DFT results

With r2SCAN, we obtain for the (111) surface of SrBi3 in Pm-3m a WF of 3.74 eV.
Calculations on the Pd₃Co (211) surface in Pm3̄m, #221 with r2SCAN yield a WF of 4.71 eV.
With r2SCAN, we obtain for the Cr₂V₃B₆ (101) surface in Cmmm, #65 (NM calculation) a WF of 4.81 eV.
With r2SCAN, we obtain for the Sn₂Co₂Sc (113) surface in Pmmn, #59 a WF of 4.18 eV.
With r2SCAN, we obtain for the Zr₃P (310) surface in P4₂/n, #86 a WF of 3.25 eV.
Calculations on the (103) surface of Pd2CuBe in P4/mmm with r2SCAN yield a WF of 4.61 eV.
Calculations on the (131) surface of Sc6GeSe5 in C2/m with PBEsol yield a WF of 3.28 eV.
With r2SCAN, we obtain for the (10-1) surface of Sm2RhCu in P21/m a WF of 3.08 eV.
With r2SCAN, we obtain for the NiMgGe (112) surface in Pnma, #62 (NM calculation) a WF of 4.19 eV.
Calculations on the (110) surface of Hf4CdZn in Cmmm with r2SCAN yield a WF of 3.84 eV.
With PBEsol, we obtain for the NiNdSiN (001) surface in P4/nmm, #129 (NM calculation) a WF of 2.80 eV.
Calculations on the Rh₃Ca₄ (111) surface in C2/c, #15 with r2SCAN yield a WF of 2.81 eV.